First-principles data

- m-HfO2, substitutional C on the O site paired with the H interstitial, O site with Hf coordination number 3 and average bond distance 2.08 Å, supercell moment 1 μB for charge +2, 0 μB for charge +1: HSE06 (remark: it has rearranged away from the named sites; one charge is never the lowest (negative U); such barriers missed their lab check, and real ones can be far lower) classical barrier for electron capture at charge state +2 (configuration-coordinate diagram) 1.27 eV, activation barrier for capture of an electron at charge +2, Marcus model 0.99 eV